First-principles data

rhombohedral Al2 C3 V5 in R-3m, no. 166, neutral Vac_V defect (site 3 of 3), simulation box of 40 atoms by r2SCAN => DOS near E_F (about ±0.4 eV) 0.452 states/eV per atom
monoclinic Mo1 Sb4 V1 in Cm, no. 8, Re_Mo defect, on 1 of 6 sublattice sites by HSE12s => DOS near E_F (about ±0.4 eV) 0.304 states/eV per atom
Br3 Ca1 Tl1, Na_Ca defect in a sheet, on 1 of 6 sublattice sites by r2SCAN (remark: doubtful) => IP 6.39 eV
monoclinic N5 Nb3 Ti2 in C2/m, no. 12, (010)-oriented surface, film thickness 4.3 Å by PBEsol => WF 3.03 eV
In4SnTe5 in I4/mmm, (100) surface, 4.4 Å film by PBEsol => γ_surf 0.25 J/m²
tetragonal Al1 Mo6 Pt1 in P-4m2, no. 115 by optB88-vdW => DOS near E_F (about ±0.4 eV) 0.774 states/eV per atom
tetragonal Al4 Fe3 in I4/mmm, no. 139, (100)-oriented surface, film thickness 7.4 Å by PBEsol => WF 4.13 eV
RhSnS in P-1, Se substituting for S, 1 in 12 by r2SCAN => lattice parameter a 6.224 Å, lattice parameter b 6.248 Å, lattice constant c 6.284 Å, average distance from the dopant site to its 4 nearest neighbors 2.507 Å, ΔV_atom/V_atom 0.682 %